First-principles data

We ran PBEsol+DMFT on rhombohedral YNiZn4 [No. 160] and found that its long-time d-shell moment in the paramagnet (maximum over sites) is 0.048 μ_B, its highest instantaneous on-site magnetic moment of the d electrons is 0.925 μ_B and its quasiparticle mass enhancement is 1.063.

We ran PBEsol+DMFT on triclinic CoSnCl2F4 [No. 2] and found that its long-time d-shell moment in the paramagnet (maximum over sites) is 2.911 μ_B and its highest instantaneous on-site magnetic moment of the d electrons is 2.929 μ_B.

When alpha-Co [No. 194] (under +1.5% shear between [1-100] and [0001]) is calculated with PBEsol+DMFT, the long-time d-shell moment in the paramagnet (maximum over sites) is 0.634 μ_B, the highest instantaneous on-site magnetic moment of the d electrons is 1.582 μ_B and the quasiparticle mass enhancement is 1.989.

When tetragonal ScPd5P [No. 123] is calculated with PBEsol+DMFT, the long-time d-shell moment in the paramagnet (maximum over sites) is 0.013 μ_B, the highest instantaneous on-site magnetic moment of the d electrons is 0.722 μ_B and the quasiparticle mass enhancement is 1.022.

When L12 Pt3Ni (under +4.5% shear between [110] and [001]) is calculated with PBEsol+DMFT, the long-time d-shell moment in the paramagnet (maximum over sites) is 0.483 μ_B, the highest instantaneous on-site magnetic moment of the d electrons is 1.077 μ_B and the quasiparticle mass enhancement is 1.728.

We ran PBEsol+DMFT on CoN [F-43m] and found that its long-time d-shell moment in the paramagnet (maximum over sites) is 0.303 μ_B, its highest instantaneous on-site magnetic moment of the d electrons is 1.639 μ_B and its quasiparticle mass enhancement is 1.457.

We ran PBEsol+DMFT on cubic NbPt3 [No. 221] (ε_biax = +0.5% in the (001) plane) and found that its long-time d-shell moment in the paramagnet (maximum over sites) is 0.373 μ_B, its highest instantaneous on-site magnetic moment of the d electrons is 1.742 μ_B and its quasiparticle mass enhancement is 1.177.

When hexagonal CoB [No. 194] (constrained to the IrB lattice) is calculated with PBEsol+DMFT, the long-time d-shell moment in the paramagnet (maximum over sites) is 0.192 μ_B, the highest instantaneous on-site magnetic moment of the d electrons is 1.500 μ_B and the quasiparticle mass enhancement is 1.440.